At the r2SCAN+U level, orthorhombic SrCu(PO4)F (P212121) (remark: the magnetic order is undecided) shows a net magnetic moment μ of 0.12 μ_B/atom. At the r2SCAN+rVV10 level, Cu2GeTeS2 (Imm2) shows a net magnetic moment μ of 0.00 μ_B/atom. At the r2SCAN level, orthorhombic SrCd2O3 (Immm) shows a net magnetic moment μ of 0.00 μ_B/atom. According to PBEsol, orthorhombic Sc2HfN3 (Immm) has a net magnetic moment μ of 0.00 μ_B/atom. According to rev-vdW-DF2, rhombohedral Sb3SiSe6 (R3) has a net magnetic moment μ of 0.00 μ_B/atom. According to HSE06, tetragonal SrMg3GeN4 (I41/a) has a net magnetic moment μ of 0.00 μ_B/atom. According to r2SCAN, tetragonal CuHg3Se4 (I-42m) has a net magnetic moment μ of 0.00 μ_B/atom. According to r2SCAN, tetragonal ScMg8 (I4/mmm) has a net magnetic moment μ of 0.00 μ_B/atom. According to r2SCAN, cubic TaVCo4 (F-43m) has a net magnetic moment μ of 1.14 μ_B/atom. At the r2SCAN level, CaGa2Te4 (I422) shows a net magnetic moment μ of 0.00 μ_B/atom. At the r2SCAN+rVV10 level, AgCuZnSiTe4 (I-4) shows a net magnetic moment μ of 0.00 μ_B/atom. At the r2SCAN+rVV10 level, orthorhombic Ta5Ga2As (Fmmm) shows a net magnetic moment μ of 0.00 μ_B/atom. At the r2SCAN level, orthorhombic Ba6RhPt2 (Pnnm) shows a net magnetic moment μ of 0.00 μ_B/atom. At the r2SCAN level, orthorhombic GdFeB4 (Pbam) shows a net magnetic moment μ of 0.91 μ_B/atom. At the r2SCAN level, spinel cobalt gallate shows a net magnetic moment μ of 0.00 μ_B/atom. According to r2SCAN, orthorhombic Y2HgTe (Cmcm) has a net magnetic moment μ of 0.00 μ_B/atom.